First-principles data

Crystal & Case & Method & Remark & Shortest Ta–Ta bond length [Å] & Maximum Ta–Ta bond length [Å] & d(Ta–F_ads) [Å] & d(Ta–W_ads) [Å] \\
\hline
pristine Ta(110) & surface Ta atom (bonded to 10 Ta, and to F and W of the adsorbate; level with the adsorbate-free surface's top heavy atom) beside reacted WF6 (split into F4W (on Ta) and 2 × F (on Ta)), surface concentration Γ = 0.81 nm⁻² & r2SCAN+rVV10 & other products may be lower & 2.79 & 3.39 & 2.23 & 2.61 \\